Computed values

- the gas-phase dissociative electron attachment e⁻ + RuF3(OH) → RuF2(OH)⁻ + F: CCSD(T)//ωB97X-D3(BJ) (remark: not checked against measurements; a ground state's spin is unsure) thermochemical threshold energy at 0 K 0.98 eV
- atomic P adsorbed on Si-terminated PtSi(011) (axes b < a < c): r2SCAN+rVV10//rev-vdW-DF2 (remark: the same calculation in rev-vdW-DF2 missed its lab check) formation energy (against PH3(g) and H2(g)) -0.16 eV
- β-Si3N4(0001) with 6.0 NH2 and 6.0 NH per nm², Hf atom (in Br3Hf; bonded to 3 Br, and to 4 N of the surface) of the adsorbed product of the step N-H* + HfBr4 → N-HfBr3* + HBr, coverage 0.67 per nm²: r2SCAN on r2SCAN+rVV10 geometries (remark: the product may have lower forms; less sure, as electrons probably drifted into a level that the hole pulls down) Bader charge of Hf (with the core hole, counting its charge) 2.32 e, adsorbate's gain of Bader electrons with the core hole (which overstates the charge transfer) 0.55
- AgCl(100), reaction Ag(CF3COO)* → Ag vacancy + Ag(CF3COO)(g) at a top Ag atom (originally bonded to 4 Cl), 1.81 nm^2 surface supercell: r2SCAN+rVV10 (remark: not checked against measurements; the whole slab distorted, so it may not be the real surface) desorption energy of the etch product 3.04 eV
- Sb_Sn in free-standing puckered monolayer SnSe: HSE06 (remark: the defect holds the carrier little better than the perfect sheet does; the same atoms are lower as another defect; an unsure charge correction; such values missed their lab check) transition level above valence band (-1/-2) 2.04 eV, transition level below conduction band (-1/-2) -0.44 eV, transition level relative to the vacuum level (-1/-2) -2.73 eV
- amorphous SiO2 of low density, one NH3 molecule, at one cell's lowest site, centred 2.16 Å from the nearest atom of the undisturbed glass, closest contact N to Si 1.90 Å, at rest: r2SCAN+rVV10 (remark: the glass is a bond-switching model) harmonic wavenumber of the guest with the glass held still (highest mode) 3510 cm-1, harmonic wavenumber of the guest with the glass held still (2nd highest mode) 3470 cm-1, harmonic wavenumber of the guest with the glass held still (3rd highest mode) 3380 cm-1, harmonic wavenumber of the guest with the glass held still (4th highest mode) 1630 cm-1, harmonic wavenumber of the guest with the glass held still (5th highest mode) 1600 cm-1, harmonic wavenumber of the guest with the glass held still (6th highest mode) 1340 cm-1
- V_O-2H complex in a-InGaZnO with In:Ga:Zn = 1:3:2, site-averaged, EF at the CBM, relative to ½O2 and ½H2: HSE06 (remark: a learned potential made the glass; not checked against measurements) formation energy (charge +2) 3.45 eV, formation energy (charge 0) 4.08 eV
- H abstraction from adsorbed cyclo[CCH2CHCHCHCHCH2CH] giving adsorbed cyclo[CCH2CHCHCHCHCHCH] and adsorbed H on Al-terminated θ-CuAl2(001): harmonic transition-state theory on r2SCAN+rVV10//rev-vdW-DF2 (remark: the same calculation in rev-vdW-DF2 missed its lab check on barriers) log10 of the forward rate constant in s⁻¹ (200 °C) 1.7, log10 of the forward rate constant in s⁻¹ (300 °C) 3.6, log10 of the forward rate constant in s⁻¹ (400 °C) 4.9, log10 of the backward rate constant in s⁻¹ (300 °C, per site at unit coverages) 5.3
- hydroxylated w-ZnO(10-10) with terminal OH, bridging OH and H2O coverages of 3.0, 3.0 and 3.0 nm⁻² respectively, band of the torsion of OH bonded to Zn (4 modes per cell), supercell cross-section 1.3 nm²: PBEsol (remark: such values missed their lab check in r2SCAN+rVV10) harmonic wavenumber (intensity-weighted mean) 465 cm-1
- amorphous InZnO_x (In/Zn = 1/5), Zn atom (neighbours O at 1.92, 1.98 and 2.00 Å; H at 1.71 Å; nearest metal Zn at 2.85 Å; 1.71 Å from the defect) at an O vacancy holding one H (charge +1; as H on metal; the missing O was bonded to 4 Zn; nearest metals Zn at 1.8 Å, Zn at 1.8 Å, Zn at 2.4 Å, Zn at 2.9 Å and Zn at 3.1 Å): HSE06 on r2SCAN geometries (remark: such values missed their lab check; a learned potential made the glass) quadrupole coupling C_Q of ⁶⁷Zn -10.9 MHz, field-gradient asymmetry η 0.69
- oxygen vacancy (V_O) in amorphous indium gallium zinc oxide with In:Ga:Zn = 4:1:1, averaged over sites: HSE06 (remark: a learned potential made the glass; not checked against measurements) lowest single-hop barrier (charge +2, the vacancy moves) 0.58 eV
- thermal ALD of NiAl on Al/Ni-terminated NiAl(110) from Ni(CH2CHCH2)Cp, then Al(CH3)2Cl, then H2, doses: 10 Pa for 2 s then 100 Pa for 10 s then 100 Pa for 10 s, with 5 s purges: a mean-field microkinetic model on rev-vdW-DF2 (worse than guessing on published processes) (remark: this model missed its lab check; the model has no sink for the precursor's carbon, so any that stays limits growth; self-limited growth, off the film's composition, with solid C favoured) net Al growth per cycle (300 °C) 0.98 atoms/nm², net Ni growth per cycle (300 °C) 0.33 atoms/nm², net Al growth per cycle (400 °C) 0.60 atoms/nm², net Ni growth per cycle (400 °C) 0.29 atoms/nm²
- the aqueous cleavage of the B-N bond of B(OH)2-NHB(NH2)2 (a cluster model of boron nitride) by acid hydrolysis with H3O⁺, 3 further explicit waters, etchant at 1 mol/L, associative path: r2SCAN-D4/SMD//B3LYP-D4 (remark: this method missed its lab check) Gibbs energy barrier at 25 °C (largest rise from the reactants or any minimum reached first) 45.9 kJ/mol, log10 of the Eyring rate per bond in s⁻¹ (25 °C, 1 mol/L of etchant) 4.8
- Si(100)-(2×1), with one Br on each dimer atom, etch step Br2(g) → Br (held as an anion, near the surface but with no covalent bond to it) + Br (on its neighbour Si and the site's own Si), with the surface's Si-Si (the named bond) parted (the first reaction of Br2 near the Si-Si back bond of (*Si)2SiBr2; once the site has reacted with 1 Br2), 1.18 nm² cell: r2SCAN+rVV10 (remark: this method missed its lab check on barriers; another bond may react more easily; includes the strain of a crowded layer; one ligand starts as a bridge to another atom) activation barrier (from the adsorbed state) 1.70 eV, transition-state energy (relative to the separated reactants) 1.36 eV, reverse barrier 0.54 eV, overall barrier (largest rise from any state to a later one) 1.70 eV
- diamond (carbon), Cl_C center, charge -1, spin 1, about C2v symmetry, nucleus: C with 4 C at 1.53 to 1.55 Å, 2.33 Å from the atom with the most spin, mean of 2 alike: HSE06 principal ¹³C hyperfine value (smallest in size) 8.41 MHz, principal ¹³C hyperfine value (middle in size) 8.73 MHz, principal ¹³C hyperfine value (largest in size) 11.0 MHz, core-polarization part of the isotropic ¹³C hyperfine coupling -0.39 MHz
- H-adatom-decorated Nb_Mo in isolated 1L 2H-MoSe2: HSE06 (remark: a charge is only barely stable) most stable charge with Fermi level in mid gap 0.00 e, highest stable charge 0.00 e, lowest stable charge -1 e